| formula | space group | system | functional | result |
|---|---|---|---|---|
| VMoS3Te | P3m1 | chromium dopant on a molybdenum site (3-fold site), substitution level 1/6 | rVV10 | density of states within about 0.4 eV of the Fermi energy 0.348 states/eV per atom; spin polarization near E_F -32.36 %; net spin magnetization integrated over the cell 4.899 μB; max. atomic spin moment m_s 0.798 μB |
| CuLa4O7 | C2/m | barium dopant on a lanthanum site (8-fold site), substitution level 1/12 | r²SCAN+SOC | density of states within about 0.4 eV of the Fermi energy 0.056 states/eV per atom |
| InNi3 | P63/mmc | molybdenum dopant on a nickel site, substitution level 1/18 | PBEsol | density of states within about 0.4 eV of the Fermi energy 1.035 states/eV per atom; net spin magnetization integrated over the cell 0.000 μB; max. atomic spin moment m_s 0.000 μB |
| Hf3Te2 | I4/mmm | zinc dopant on a hafnium site (10-fold site), substitution level 1/15 | BEEF-vdW | density of states within about 0.4 eV of the Fermi energy 0.560 states/eV per atom |